Calculations on orthorhombic Sn₂Be₃P₄Se (space group P222, No. 16) with r2SCAN meta-GGA yield a total magnetic moment per atom of 0.00 μ_B/atom. With GGA-PBEsol, we obtain for a (110) slab of cubic GaInCa₂ (space group Fm3̄m, No. 225) a workfunction of 3.16 eV. With Boltzmann equation in r2SCAN+rVV10, we obtain for chalcopyrite SnZnAs₂ (space group I4̄2d, No. 122) an off-diagonal share of the lattice thermal conductivity at 300 K from r2SCAN Boltzmann transport of 1.17 %, a r2SCAN Boltzmann-transport lattice thermal conductivity anisotropy (highest/lowest direction) at 300 K of 1.06, a smallest eigenvalue of the κL tensor at 300 K (r2SCAN-BTE) of 17.69 W/m·K, a mean phonon Γ/ω at 300 K (r2SCAN BTE) of 1.13 % and an average lattice thermal conductivity at 300 K (r2SCAN+rVV10) of 18.02 W/m·K. In the lab, it shows a thermal conductivity of 15 W/(m K) (chalcopyrite, 300 K). With r2SCAN meta-GGA, we obtain for tetragonal Al₅CuRe₈ (space group P4mm, No. 99) a cell volume per atom of 14.1 Å³/atom. With r2SCAN meta-GGA, we obtain for the (111) surface of LiTl2CoF6 (space group Fm-3m) a surface energy of 0.22 J/m^2. With B3LYP, we obtain for Ba2ZrTiO6 (space group Fm-3m) a cell volume per atom of 14.0 Å³/atom. With r2SCAN+D4, we obtain for rhombohedral SiI₂ (space group R3̄m, No. 166) an incompressibility of 16 GPa. Calculations on hexagonal WTe₂ (space group P6₃/mmc, No. 194) (temperature: 300) with r2SCAN+rVV10 yield a c-axis lattice thermal conductivity at 300 K from the Boltzmann transport equation with r2SCAN of 2.34 W/m·K. With HSE06 hybrid DFT, we obtain for Sc3Au3Sb4 (space group I-43d) a calculated minimum direct band gap of 1.05 eV and a calculated band gap including spin-orbit coupling of 0.76 eV. With r2SCAN meta-GGA, we obtain for trigonal CsAsTeO₆ (space group P312, No. 149) (temperature: 300) a c-axis lattice thermal conductivity at 300 K from the Boltzmann transport equation with r2SCAN of 1.21 W/m·K. With a fit to the RPA's screening (on r2SCAN's bands), we obtain for MgAl2O4 spinel (space group Fd-3m) a screening parameter μ of 1.47 Å⁻¹. With rev-vdW-DF2, we obtain for rhombohedral PtSe (space group R3̄m, No. 166) a cell volume per atom of 19.9 Å³/atom. With r2SCAN meta-GGA, we obtain for half-Heusler ZrPdGe (space group F-43m) an incompressibility of 142 GPa. Calculations on tetragonal Zn₂Y₃Ca₂N₅ (space group I4/mmm, No. 139) with r2SCAN meta-GGA yield a cell volume per atom of 15.1 Å³/atom. With r2SCAN+D4, we obtain for Cu2Te (space group P-3m1) a cell volume per atom of 17.5 Å³/atom. Calculations on rhombohedral Ti₂AgLaO₆ (space group R32, No. 155) (wavelength: 193) with HSE06 with independent particles yield an optical absorption coefficient at 193 nm (HSE06 bands) of 71.18 per μm, an ε∞ (HSE06-IPA) of 5.29 and an Abbe number from the HSE06 band structure of 15.2. With r2SCAN+rVV10, we obtain for 1T-PtS₂ a modulus of elasticity in shear of 35 GPa and a tensile modulus of 86 GPa. With r2SCAN meta-GGA, we obtain for cubic Ga₈Fe₁₅Hf₆ (space group Fm3̄m, No. 225) an E_f of -0.23 eV atom⁻¹. With r2SCAN meta-GGA, we obtain for Mg2ZnO3 (space group Immm) a cell volume per atom of 9.4 Å³/atom. Calculations on a (101̄0) slab of hexagonal SnNi (space group P6₃/mmc, No. 194) (no spin) with r2SCAN meta-GGA yield a surface energy of 1.27 J/m^2. With r2SCAN meta-GGA, we obtain for monoclinic Ti₁₀O₁₃N₃ (space group Cm, No. 8) a cell volume per atom of 10.7 Å³/atom. With r2SCAN meta-GGA, we obtain for cubic Co₂TaLi (space group Fm3̄m, No. 225) a modulus of elasticity in shear of 75 GPa and a tensile modulus of 192 GPa. Calculations on monoclinic MoTeCl₂O₂F₄ (space group Cm, No. 8) with r2SCAN+rVV10 yield a cell volume per atom of 17.8 Å³/atom. Calculations on orthorhombic Ga₃Ag (space group Pmm2, No. 25) (spin-orbit: if heavy) with isotropic Eliashberg theory in r2SCAN yield a Tc from the isotropic Eliashberg equations using r2SCAN with any SOC correction applied of 4.3 K.